First-principles data

1. Ge(110) with a single hydrogen atom chemisorbed on each first-layer germanium atom, etch step (*Ge)(*GeH)2GeH + H2O(g) + H2O(g) → (*Ge)(*GeH)2Ge(OH) + H2(g) + H2O(g) (H2O replacing H, with a second H2O as the proton's relay), A_cell = 1.36 nm²: HSE06-D3(BJ)//r2SCAN+rVV10 (remark: its k-points omit Γ, so the gap may be too wide) lowest unoccupied level of the slab (after the step, with any gaseous product gone, relative to vacuum) -2.83 eV
2. 4H-SiC, Be(C), ground-state configuration in each charge state: r²SCAN (remark: the same atoms are lower as another defect; not checked against measurements) relaxation volume (charge -2, Fermi level at the valence band top) 10.9 Å³, relaxation volume (charge -2, Fermi level at the conduction band bottom) 10.2 Å³, slope of the formation energy with tensile biaxial strain in the (001) plane (charge -2, Fermi level at the valence band top) -219 meV/%, slope of the formation energy with tensile strain under uniaxial stress along [100] (charge -2, Fermi level at the valence band top) -88 meV/%
3. one Al adatom on free-standing monolayer h-BN with a tetravacancy (one N and its three neighbours removed) with O substituted at all 6 rim sites, at the site where it adsorbs: r2SCAN+rVV10 Bader charge of Al 0.18 e, Hirshfeld moment of Al 0.70 μB, net spin moment 1 μB, shortest Al-O distance 2.44 Å
4. pair of neutral Xe and Ta atoms in vacuum, lowest-lying state found, measured from the free-atom dissociation limit: scalar-relativistic MP2 (remark: not checked against measurements) interaction energy (0.6 Å apart) 2286.2 eV, interaction energy (0.7 Å apart) 1308.9 eV, interaction energy (0.8 Å apart) 777.3 eV, interaction energy (0.9 Å apart) 484.5 eV, interaction energy (1 Å apart) 313.1 eV, interaction energy (1.1 Å apart) 206.3 eV